At the DFT (r2SCAN) level, a Zn atom (bonded to 4 O; 3.37 Å from the defect) at interstitial H (charge -1; as H on metal; nearest metals Ga at 1.6 Å, In at 2.1 Å, In at 2.9 Å, Zn at 3.4 Å and Ga at 3.7 Å) in a-InGaZnO (In:Ga:Zn = 2:1:3) (remark: such values missed their lab check; a learned potential made the glass; usually not the lowest form at this charge; includes a lasting rearrangement of the glass) shows an electric quadrupole interaction constant C_Q(⁶⁷Zn) of 26.8 MHz and a quadrupolar asymmetry parameter η<sub>Q</sub> of 0.26.
At the DFT (r2SCAN) level, a Zn atom (bonded to 4 O and 1 H; to 4 O without the defect; 2.11 Å from the defect) at interstitial H (charge -1; as H on metal; nearest metals Zn at 1.7 Å, Ga at 1.9 Å, Zn at 2.1 Å, Ga at 2.4 Å and Zn at 2.9 Å) in a-InGaZnO (In:Ga:Zn = 1:3:6) (remark: such values missed their lab check; a learned potential made the glass; usually not the lowest form at this charge) shows an electric quadrupole interaction constant C_Q(⁶⁷Zn) of -15.6 MHz and a quadrupolar asymmetry parameter η<sub>Q</sub> of 0.80.